Relaxed structures from a DFT study of interstitial V at the 90° Shockley partial in Si (Fd-3m)

They can include metastable forms and reference structures, such as a clean host or a free molecule. Learned potentials proposed many of the starting structures, and made any amorphous part.

The defect in the dipole's cell (Si576V, charge -1, net moment 2 μB), relaxed in r2SCAN:
577
Lattice="18.8433 -18.9121 -0.0004 21.0148 18.9121 -0.0003 0 0 15.3992" pbc="T T T"
Si 16.46 -12.992 0.031
Si 23.088 -12.986 0.043
Si 18.673 -12.202 0.032
Si 25.26 -12.147 0.041
Si 11.928 -9.863 0.021
Si 25.231 -9.812 -0.001
Si 7.477 -6.663 0.043
Si 9.706 -5.793 0.041
Si 30.721 3.337 0.022
Si 30.718 5.763 0.02
Si 32.945 6.647 0.028
Si 26.254 9.054 0.002
Si 28.496 9.848 0.024
Si 15.17 12.181 0.023
Si 21.758 12.211 0.027
Si 17.35 12.999 0.022
Si 23.973 12.998 0.039
Si 21.013 -16.15 0.086
Si 16.562 -15.35 0.063
Si 9.697 -3.376 0.064
Si 5.074 -2.749 0.096
Si 37.999 -0.39 0.126
Si 35.763 0.409 0.143
Si 35.368 2.755 0.061
Si 8.648 2.902 0.129
Si 4.345 3.572 0.094
Si 17.261 15.348 0.06
Si 23.879 15.358 0.074
Si 19.437 16.161 0.069
Si 4.748 -0.392 0.245
Si 2.494 0.405 0.166
Si 9.093 0.623 0.527
Si 11.359 0.632 1.428
Si 15.736 -0.396 1.704
Si 13.147 -3.477 1.826
Si 19.889 -3.546 1.849
Si 15.445 -2.743 1.829
Si 28.824 -0.523 1.751
Si 22.362 -0.382 1.81
Si 17.995 0.394 1.777
Si 24.602 0.412 1.791
Si 18.279 2.744 1.831
Si 11.775 2.915 1.789
Si 20.515 3.549 1.849
Si 13.989 3.602 1.812
Si 15.303 -12.232 1.949
Si 15.285 -9.857 1.921
Si 21.939 -9.852 1.924
Si 28.521 -9.786 1.879
Si 17.517 -9.065 1.916
Si 10.812 -9.037 1.947
Si 24.132 -9.047 1.921
Si 30.735 -6.776 1.881
Si 17.551 -6.7 1.881
Si 24.138 -6.709 1.891
Si 26.342 -5.955 1.878
Si 13.082 -5.859 1.878
Si 19.782 -5.906 1.881
Si 32.898 -5.935 1.934
Si 26.359 -3.631 1.867
Si 28.517 -2.84 1.853
Si 22.121 -2.736 1.852
Si 24.952 2.752 1.861
Si 27.255 3.489 1.867
Si 14.051 5.942 1.851
Si 20.628 5.908 1.878
Si 27.327 5.863 1.899
Si 29.595 6.607 1.939
Si 16.258 6.707 1.871
Si 22.862 6.699 1.89
Si 9.687 6.809 1.868
Si 29.61 9.016 1.947
Si 16.281 9.051 1.904
Si 22.899 9.062 1.919
Si 11.905 9.82 1.879
Si 25.131 9.846 1.931
Si 18.479 9.854 1.914
Si 18.446 12.208 1.945
Si 17.698 -16.146 1.995
Si 19.894 -15.352 2.002
Si 13.073 -13.055 1.956
Si 19.786 -12.998 1.963
Si 21.981 -12.203 1.962
Si 10.826 -6.63 1.953
Si 6.322 -5.891 1.973
Si 32.865 -3.597 1.999
Si 6.251 -3.517 2.009
Si 8.47 -2.65 2.024
Si 35.007 -2.742 1.981
V 30.877 -1.818 2.019
Si 34.606 -0.406 2.018
Si 32.274 0.198 2.005
Si 31.919 2.569 1.965
Si 5.443 2.771 2.029
Si 34.148 3.474 1.973
Si 7.57 3.667 2.041
Si 7.51 5.999 1.972
Si 25.109 12.216 1.959
Si 20.645 13.002 1.956
Si 20.546 15.358 1.99
Si 22.742 16.152 2.005
Si 1.427 -0.399 2.085
Si 39.036 0.408 2.062
Si 5.815 0.423 2.195
Si 8.093 -0.311 2.385
Si 12.373 -0.304 3.424
Si 14.664 0.407 3.604
Si 12.025 -2.648 3.743
Si 19.058 -0.401 3.717
Si 25.609 -0.386 3.73
Si 27.833 0.349 3.668
Si 21.304 0.409 3.742
Si 14.993 2.753 3.73
Si 10.774 3.765 3.739
Si 18.631 -9.849 3.847
Si 25.226 -9.819 3.85
Si 14.162 -9.061 3.842
Si 20.845 -9.055 3.844
Si 27.424 -9.041 3.81
Si 14.193 -6.677 3.807
Si 20.871 -6.696 3.813
Si 27.423 -6.721 3.804
Si 29.639 -6.018 3.783
Si 16.446 -5.908 3.802
Si 23.082 -5.892 3.813
Si 29.625 -3.703 3.778
Si 16.545 -3.543 3.762
Si 23.175 -3.536 3.787
Si 18.804 -2.754 3.771
Si 25.388 -2.742 3.791
Si 28.34 2.668 3.805
Si 21.596 2.76 3.777
Si 17.216 3.539 3.758
Si 23.857 3.55 3.789
Si 17.323 5.896 3.792
Si 23.965 5.912 3.815
Si 10.78 6.071 3.781
Si 12.998 6.75 3.782
Si 19.538 6.699 3.806
Si 26.22 6.678 3.828
Si 13.002 9.071 3.803
Si 19.572 9.057 3.835
Si 21.788 9.849 3.847
Si 15.196 9.853 3.824
Si 21.014 -16.152 3.934
Si 16.545 -15.36 3.909
Si 16.449 -13 3.879
Si 23.086 -12.99 3.893
Si 18.665 -12.209 3.88
Si 25.258 -12.153 3.892
Si 11.924 -9.868 3.869
Si 7.478 -6.665 3.892
Si 9.707 -5.794 3.89
Si 9.699 -3.376 3.913
Si 5.076 -2.75 3.945
Si 35.345 2.746 3.907
Si 30.701 3.329 3.88
Si 4.345 3.57 3.943
Si 30.707 5.757 3.869
Si 32.937 6.64 3.877
Si 26.254 9.056 3.854
Si 28.497 9.846 3.873
Si 15.161 12.193 3.85
Si 21.758 12.209 3.876
Si 17.342 13.007 3.868
Si 23.974 12.996 3.888
Si 17.252 15.359 3.901
Si 23.88 15.356 3.923
Si 19.428 16.163 3.916
Si 31.809 -2.927 4.043
Si 37.923 -0.396 3.964
Si 2.499 0.404 4.013
Si 35.644 0.388 3.97
Si 8.649 2.902 3.978
Si 4.752 -0.393 4.094
Si 31.095 -0.648 4.247
Si 9.096 0.623 4.376
Si 11.36 0.633 5.277
Si 28.963 -0.593 5.452
Si 15.734 -0.395 5.559
Si 17.993 0.394 5.636
Si 11.775 2.916 5.639
Si 28.52 -9.79 5.731
Si 30.727 -6.764 5.723
Si 17.552 -6.697 5.733
Si 24.153 -6.7 5.739
Si 13.082 -5.86 5.728
Si 19.782 -5.905 5.734
Si 26.355 -5.931 5.726
Si 26.416 -3.6 5.706
Si 13.147 -3.477 5.677
Si 19.887 -3.546 5.705
Si 28.618 -2.882 5.695
Si 15.445 -2.743 5.681
Si 22.118 -2.738 5.712
Si 22.356 -0.385 5.679
Si 24.594 0.411 5.671
Si 18.279 2.743 5.682
Si 24.949 2.754 5.717
Si 20.514 3.549 5.704
Si 27.249 3.499 5.733
Si 13.988 3.603 5.662
Si 14.051 5.943 5.702
Si 20.628 5.908 5.73
Si 16.257 6.71 5.717
Si 22.862 6.7 5.744
Si 9.688 6.805 5.72
Si 16.279 9.056 5.745
Si 11.9 9.828 5.723
Si 17.694 -16.146 5.838
Si 19.891 -15.353 5.848
Si 13.084 -13.032 5.807
Si 19.785 -12.997 5.81
Si 15.311 -12.22 5.799
Si 21.981 -12.201 5.811
Si 15.289 -9.848 5.771
Si 21.942 -9.848 5.773
Si 17.52 -9.061 5.767
Si 10.813 -9.037 5.797
Si 24.136 -9.041 5.77
Si 10.827 -6.63 5.803
Si 32.921 -5.997 5.8
Si 6.323 -5.892 5.822
Si 35.014 -2.75 5.838
Si 31.94 2.642 5.83
Si 34.166 3.507 5.826
Si 27.325 5.871 5.757
Si 7.51 5.998 5.823
Si 29.595 6.609 5.792
Si 29.61 9.017 5.797
Si 22.899 9.062 5.77
Si 25.131 9.846 5.783
Si 18.478 9.856 5.76
Si 18.442 12.21 5.789
Si 25.11 12.216 5.809
Si 20.642 13.004 5.802
Si 20.544 15.359 5.835
Si 32.903 -3.674 5.913
Si 6.253 -3.518 5.857
Si 8.472 -2.651 5.872
Si 1.415 -0.4 5.917
Si 34.593 -0.411 5.928
Si 39.016 0.405 5.882
Si 5.444 2.77 5.878
Si 7.57 3.666 5.89
Si 22.741 16.152 5.851
Si 32.283 0.282 6.027
Si 5.82 0.423 6.041
Si 8.096 -0.311 6.233
Si 12.369 -0.303 7.275
Si 28.005 0.31 7.447
Si 14.659 0.409 7.456
Si 29.639 -6.037 7.648
Si 29.644 -3.734 7.627
Si 16.546 -3.541 7.615
Si 23.2 -3.528 7.636
Si 18.806 -2.752 7.626
Si 25.421 -2.737 7.627
Si 12.024 -2.647 7.592
Si 19.063 -0.399 7.576
Si 25.72 -0.389 7.551
Si 21.311 0.409 7.608
Si 28.383 2.656 7.638
Si 14.991 2.754 7.581
Si 21.598 2.76 7.631
Si 17.214 3.541 7.607
Si 23.86 3.549 7.647
Si 10.773 3.764 7.59
Si 17.321 5.898 7.639
Si 10.779 6.07 7.633
Si 12.995 6.754 7.631
Si 16.458 -12.992 7.728
Si 23.085 -12.99 7.742
Si 18.672 -12.203 7.729
Si 25.257 -12.153 7.741
Si 11.929 -9.858 7.721
Si 18.638 -9.843 7.696
Si 25.225 -9.819 7.699
Si 14.166 -9.054 7.693
Si 20.852 -9.048 7.694
Si 27.421 -9.041 7.659
Si 7.478 -6.664 7.742
Si 14.195 -6.672 7.658
Si 20.882 -6.69 7.663
Si 27.422 -6.721 7.652
Si 16.448 -5.904 7.653
Si 23.095 -5.884 7.661
Si 9.707 -5.794 7.74
Si 30.727 3.367 7.739
Si 30.716 5.782 7.728
Si 23.966 5.912 7.669
Si 19.536 6.7 7.655
Si 26.222 6.679 7.685
Si 32.947 6.654 7.73
Si 12.997 9.077 7.652
Si 19.572 9.058 7.682
Si 26.254 9.057 7.708
Si 15.202 9.829 7.681
Si 28.496 9.848 7.724
Si 21.787 9.851 7.696
Si 15.176 12.158 7.719
Si 21.758 12.21 7.723
Si 17.346 13.001 7.719
Si 23.973 12.998 7.736
Si 21.013 -16.151 7.779
Si 16.558 -15.351 7.757
Si 9.698 -3.376 7.763
Si 31.778 -2.876 7.803
Si 5.077 -2.75 7.792
Si 37.96 -0.392 7.81
Si 2.497 0.404 7.847
Si 35.703 0.401 7.823
Si 35.361 2.756 7.756
Si 8.648 2.901 7.828
Si 4.344 3.57 7.791
Si 17.26 15.354 7.759
Si 23.881 15.358 7.769
Si 19.435 16.162 7.765
Si 4.751 -0.393 7.935
Si 31.33 -0.591 8.095
Si 9.094 0.623 8.227
Si 11.357 0.632 9.129
Si 29.125 -0.582 9.279
Si 15.73 -0.394 9.408
Si 13.145 -3.476 9.527
Si 28.673 -2.869 9.544
Si 15.443 -2.741 9.531
Si 22.418 -0.384 9.52
Si 17.987 0.398 9.485
Si 24.689 0.4 9.509
Si 18.276 2.747 9.532
Si 11.774 2.914 9.489
Si 13.986 3.606 9.513
Si 15.324 -12.209 9.65
Si 15.297 -9.839 9.621
Si 21.951 -9.838 9.624
Si 28.52 -9.787 9.581
Si 17.527 -9.054 9.617
Si 10.814 -9.032 9.648
Si 24.146 -9.027 9.62
Si 30.733 -6.766 9.584
Si 17.56 -6.691 9.583
Si 24.171 -6.681 9.59
Si 32.923 -5.984 9.64
Si 13.082 -5.857 9.578
Si 19.792 -5.898 9.583
Si 26.376 -5.903 9.575
Si 26.452 -3.562 9.557
Si 19.902 -3.539 9.554
Si 22.14 -2.733 9.559
Si 24.975 2.748 9.562
Si 27.279 3.474 9.576
Si 20.513 3.552 9.554
Si 14.048 5.947 9.553
Si 20.626 5.911 9.579
Si 27.338 5.856 9.603
Si 29.599 6.62 9.648
Si 16.259 6.7 9.569
Si 22.86 6.702 9.594
Si 9.686 6.808 9.57
Si 16.286 9.04 9.6
Si 29.611 9.025 9.65
Si 22.897 9.064 9.62
Si 11.901 9.828 9.581
Si 25.129 9.85 9.633
Si 18.48 9.852 9.61
Si 18.449 12.205 9.638
Si 17.706 -16.14 9.687
Si 19.901 -15.346 9.697
Si 13.099 -13.019 9.657
Si 19.792 -12.99 9.66
Si 21.989 -12.193 9.661
Si 10.826 -6.626 9.653
Si 6.322 -5.891 9.672
Si 32.877 -3.658 9.694
Si 6.251 -3.517 9.707
Si 35.005 -2.757 9.684
Si 8.47 -2.65 9.723
Si 39.056 0.415 9.722
Si 31.974 2.656 9.682
Si 5.441 2.77 9.727
Si 34.191 3.523 9.676
Si 7.568 3.666 9.74
Si 7.509 5.999 9.673
Si 25.108 12.219 9.659
Si 20.647 13.001 9.651
Si 20.553 15.357 9.682
Si 22.747 16.152 9.699
Si 1.438 -0.397 9.761
Si 34.686 -0.402 9.779
Si 32.423 0.319 9.915
Si 5.812 0.422 9.889
Si 8.09 -0.311 10.082
Si 12.367 -0.304 11.125
Si 14.656 0.409 11.305
Si 12.023 -2.648 11.443
Si 19.073 -0.398 11.413
Si 25.81 -0.378 11.413
Si 28.156 0.284 11.362
Si 21.327 0.407 11.435
Si 14.991 2.754 11.429
Si 10.772 3.764 11.44
Si 18.644 -9.837 11.546
Si 25.23 -9.813 11.549
Si 14.17 -9.05 11.542
Si 20.858 -9.041 11.544
Si 27.425 -9.029 11.509
Si 14.197 -6.669 11.507
Si 20.891 -6.683 11.512
Si 27.431 -6.707 11.503
Si 29.645 -6.009 11.504
Si 16.45 -5.902 11.501
Si 23.106 -5.875 11.511
Si 29.67 -3.699 11.503
Si 16.549 -3.539 11.462
Si 23.221 -3.518 11.485
Si 18.809 -2.75 11.47
Si 25.446 -2.718 11.48
Si 28.411 2.648 11.493
Si 21.604 2.759 11.474
Si 17.213 3.542 11.459
Si 23.868 3.545 11.487
Si 17.321 5.898 11.494
Si 23.969 5.908 11.514
Si 10.779 6.07 11.482
Si 19.536 6.701 11.506
Si 26.224 6.675 11.525
Si 12.994 6.756 11.485
Si 12.997 9.079 11.508
Si 19.572 9.058 11.534
Si 15.204 9.827 11.526
Si 21.787 9.852 11.547
Si 21.014 -16.149 11.632
Si 16.572 -15.343 11.607
Si 16.467 -12.984 11.579
Si 23.088 -12.986 11.593
Si 18.68 -12.196 11.58
Si 25.259 -12.148 11.591
Si 11.932 -9.854 11.57
Si 7.476 -6.662 11.593
Si 9.706 -5.793 11.591
Si 9.696 -3.375 11.613
Si 31.819 -2.866 11.613
Si 5.075 -2.749 11.644
Si 35.381 2.764 11.606
Si 30.745 3.373 11.585
Si 4.345 3.572 11.642
Si 30.727 5.786 11.577
Si 32.955 6.66 11.58
Si 26.254 9.055 11.553
Si 28.496 9.85 11.575
Si 15.181 12.155 11.552
Si 21.758 12.211 11.575
Si 17.353 12.996 11.567
Si 23.973 13 11.588
Si 17.27 15.346 11.593
Si 23.88 15.359 11.623
Si 19.444 16.161 11.61
Si 38.02 -0.387 11.653
Si 2.497 0.406 11.704
Si 35.794 0.417 11.656
Si 8.647 2.902 11.678
Si 4.75 -0.391 11.789
Si 31.428 -0.572 11.866
Si 9.09 0.622 12.077
Si 11.355 0.632 12.979
Si 29.247 -0.537 13.311
Si 15.734 -0.395 13.253
Si 17.993 0.396 13.326
Si 24.674 0.397 13.333
Si 11.773 2.914 13.339
Si 28.522 -9.785 13.429
Si 17.559 -6.69 13.431
Si 24.177 -6.675 13.44
Si 30.729 -6.747 13.442
Si 13.082 -5.858 13.428
Si 19.791 -5.898 13.43
Si 26.383 -5.888 13.425
Si 13.146 -3.476 13.376
Si 19.9 -3.539 13.399
Si 26.471 -3.544 13.412
Si 28.69 -2.815 13.42
Si 15.444 -2.742 13.379
Si 22.136 -2.732 13.401
Si 22.409 -0.383 13.354
Si 18.28 2.745 13.38
Si 24.972 2.745 13.408
Si 27.272 3.48 13.412
Si 13.986 3.603 13.362
Si 20.516 3.55 13.399
Si 14.05 5.942 13.402
Si 20.628 5.91 13.428
Si 27.336 5.858 13.444
Si 16.257 6.708 13.423
Si 22.862 6.7 13.44
Si 9.687 6.81 13.419
Si 11.899 9.841 13.435
Si 17.705 -16.14 13.543
Si 13.105 -13.013 13.507
Si 19.793 -12.989 13.512
Si 15.328 -12.206 13.5
Si 21.989 -12.191 13.512
Si 15.299 -9.837 13.471
Si 21.954 -9.835 13.474
Si 17.528 -9.052 13.466
Si 10.814 -9.034 13.498
Si 24.149 -9.021 13.47
Si 10.826 -6.628 13.503
Si 32.934 -6.006 13.482
Si 6.321 -5.89 13.523
Si 32.922 -3.688 13.486
Si 35.038 -2.765 13.527
Si 31.998 2.657 13.517
Si 34.204 3.532 13.524
Si 7.51 6 13.522
Si 29.598 6.615 13.494
Si 29.611 9.021 13.499
Si 16.281 9.053 13.456
Si 22.898 9.063 13.468
Si 25.131 9.847 13.48
Si 18.48 9.854 13.463
Si 18.447 12.206 13.492
Si 25.109 12.217 13.509
Si 20.645 13.003 13.504
Si 20.547 15.359 13.537
Si 19.9 -15.346 13.551
Si 6.25 -3.516 13.559
Si 8.469 -2.65 13.574
Si 1.438 -0.397 13.624
Si 34.793 -0.406 13.593
Si 32.588 0.341 13.633
Si 39.055 0.413 13.595
Si 5.442 2.771 13.579
Si 7.569 3.667 13.59
Si 22.744 16.153 13.553
Si 5.811 0.423 13.744
Si 8.089 -0.311 13.935
Si 12.37 -0.304 14.974
Si 27.976 0.325 15.155
Si 14.661 0.407 15.153
Si 16.547 -3.541 15.31
Si 23.197 -3.529 15.332
Si 31.839 -2.858 15.344
Si 18.807 -2.752 15.317
Si 25.415 -2.729 15.324
Si 12.024 -2.648 15.292
Si 31.212 -0.557 15.258
Si 19.066 -0.4 15.258
Si 25.705 -0.381 15.276
Si 21.316 0.408 15.274
Si 28.37 2.66 15.341
Si 14.993 2.752 15.278
Si 21.601 2.759 15.322
Si 17.215 3.54 15.307
Si 23.863 3.546 15.331
Si 10.773 3.765 15.289
Si 17.322 5.898 15.342
Si 10.78 6.071 15.331
Si 12.997 6.752 15.331
Si 18.638 -9.843 15.396
Si 14.165 -9.057 15.392
Si 20.851 -9.048 15.393
Si 27.428 -9.028 15.356
Si 14.195 -6.674 15.357
Si 20.88 -6.69 15.36
Si 27.43 -6.704 15.35
Si 29.646 -5.996 15.375
Si 16.448 -5.905 15.35
Si 23.092 -5.884 15.359
Si 29.655 -3.675 15.367
Si 23.968 5.909 15.361
Si 19.537 6.699 15.355
Si 26.223 6.674 15.372
Si 13.001 9.074 15.352
Si 19.572 9.058 15.385
Si 15.199 9.846 15.386
Si 21.788 9.851 15.396
